DFT results

Sr2LuGaSe5 in Cmc21 by r²SCAN => shear modulus μ 24 GPa, E 62 GPa
Cu2Ge2Te3 in R-3m, no. 166 by r²SCAN => shear modulus μ 24 GPa, E 64 GPa
ScTlGeS4 in P2_1, no. 4 by r²SCAN => shear modulus μ 16 GPa, E 40 GPa
In2RbTe4 in Cmce, no. 64 by r2SCAN+rVV10 => shear modulus μ 9 GPa, E 23 GPa
La5Se7 in C2/m, no. 12 by r²SCAN => shear modulus μ 26 GPa, E 67 GPa
CuAgO2 in C2/m, no. 12 by r²SCAN => shear modulus μ 17 GPa, E 47 GPa
Pt2SbTe3 in P-1, no. 2 by r²SCAN => shear modulus μ 30 GPa, E 74 GPa
Al20Mg2Na4O33F2 in R-3m, no. 166 by r²SCAN => shear modulus μ 58 GPa, E 151 GPa
AlOsFeNb in F-43m, no. 216 by r²SCAN => shear modulus μ 140 GPa, E 353 GPa
Rb2TeCl2F4 in P-1 by r²SCAN => shear modulus μ 5 GPa, E 14 GPa
Al2CuNaSi in I4/mmm, no. 139 by r²SCAN => shear modulus μ 35 GPa, E 88 GPa
PdRuY2 in P4/mmm, no. 123 by r²SCAN => shear modulus μ 45 GPa, E 119 GPa